DFT results

Mn3Pt12Sn (P4/mmm); r2SCAN meta-GGA; net magnetization: 0.9 μB per atom
SrZnSnF6 (P312); r2SCAN meta-GGA; conduction-band effective mass parallel to the ab plane: 0.78 mₑ; conduction-band effective mass along c: 0.60 mₑ
monoclinic BiAc2K3S6 (C2/m); r²SCAN with spin–orbit coupling; r2SCAN band gap with spin-orbit coupling: 2.76 eV
NaBiF6 (R-3); r2SCAN meta-GGA; mean atoms-in-molecules (AIM) charge on Na: 0.92 e; mean atoms-in-molecules (AIM) charge on Bi: 3.04 e; mean atoms-in-molecules (AIM) charge on F: -0.66 e
cubic PtSc3C (Pm-3m); r2SCAN meta-GGA; CIELAB lightness L*: 72; CIELAB red-green coordinate a*: 3; CIE 1976 b* coordinate: 0.00; C*: 3
tetragonal AuCoY2 (P4/mmm); r2SCAN meta-GGA; unscreened Drude plasma energy: 4.07 eV; unscreened plasma energy (minimum over polarisation directions): 2.27 eV; lowest volume plasmon energy Ep: 12.05 eV; solar energy absorption of an opaque layer: 46 %; visible transmittance T_vis at a film thickness of 10 nm: 35 %; hyperbolic bandwidth: 0.00 eV
SrFe4Am3O12 (Pm); r²SCAN+U; E_f: -2.5 eV/atom
cubic Cs3SbO3 (P2_13); r²SCAN+rVV10; average volume of cesium atoms by Bader partitioning: 35.1 Å3; average volume of antimony atoms by Bader partitioning: 28.5 Å3; average volume of oxygen atoms by Bader partitioning: 17.7 Å3
hexagonal ZnCaSi (P6_3/mmc); r2SCAN meta-GGA; intraband plasma frequency: 2.72 eV; RMS Fermi velocity: 4.72 ×10⁵ m/s; electrical resistivity times electron MFP: 34.1 ×10⁻¹⁶ Ω m²; minimum unscreened plasma frequency: 2.33 eV; max. plasma freq.: 2.90 eV; ρλ product along the best axis: 32.3 ×10⁻¹⁶ Ω m²
rhombohedral Ga7Cu2La3 (R-3m); r2SCAN meta-GGA; intensity reflection coefficient at 450 nm: 61 %; intensity reflection coefficient at 550 nm: 63 %; intensity reflection coefficient at 633 nm: 62 %; intensity reflection coefficient at 650 nm: 62 %
triclinic Ti2O(PO4)2·2H2O (P-1); r2SCAN meta-GGA; single-crystal elastic constant C24: 24.9 GPa; single-crystal elastic constant C25: 1.0 GPa; single-crystal elastic constant C26: -1.7 GPa; single-crystal elastic constant C34: 24.6 GPa; single-crystal elastic constant C35: 17.8 GPa; single-crystal elastic constant C36: 0.9 GPa
triclinic WFeLi4Te2O12 (P1); r²SCAN+U; atomic volume: 10 Å³ per atom